{"compound": "GaZnNi2(110) surface", "space_group": "P4/mmm", "system": "8.1 Å thin film", "method": "r2SCAN", "N(E) within ~0.2 eV of EF [states/eV per atom]": 0.507}
{"compound": "ZnMn(110) surface", "space_group": "Pm-3m", "system": "10.4 Å thin film", "method": "PBEsol", "N(E) within ~0.2 eV of EF [states/eV per atom]": 0.778, "spin polarisation near the Fermi level [%]": -54.49, "maximum atom-resolved spin moment [Bohr magnetons]": 3.307}
{"compound": "ScGaAl2P4", "space_group": "P4/mmm", "system": "(110) surface, 12.9 Å film", "method": "r2SCAN", "N(E) within ~0.2 eV of EF [states/eV per atom]": 0.293}
{"compound": "Ag3Ni2", "system": "(100)-cut slab, thickness of about 8 Å, with substitution of the outermost Ag by Mg", "method": "PBEsol", "N(E) within ~0.2 eV of EF [states/eV per atom]": 0.700}
{"compound": "AlB2-type ZrB2", "space_group": "P6/mmm", "method": "PBEsol", "N(E) within ~0.2 eV of EF [states/eV per atom]": 0.105}
{"compound": "NiPdTe4", "space_group": "C2/m", "method": "PBEsol", "N(E) within ~0.2 eV of EF [states/eV per atom]": 0.516}
{"compound": "CuNiCo(11-20) surface", "space_group": "P3m1", "system": "3.7 Å thin film", "method": "PBEsol", "N(E) within ~0.2 eV of EF [states/eV per atom]": 1.322, "spin polarisation near the Fermi level [%]": -71.96, "maximum atom-resolved spin moment [Bohr magnetons]": 1.894}
{"compound": "ZnCuS2(010) surface", "space_group": "Pmc2_1", "system": "19.5 Å thin film", "method": "PW91", "N(E) within ~0.2 eV of EF [states/eV per atom]": 0.706}